crystal	symmetry	theory	remark	net magnetization [μB per atom]
ordered Ga0.25Al0.75N	P3m1	r2SCAN+rVV10	-	0.00
chalcopyrite CdSnAs2	I-42d	HSE	-	0.00
BaTeO3	R3m	r²SCAN	-	0.00
Ba3P	P63/mcm	r2SCAN+rVV10	the magnetic order is undecided	0.18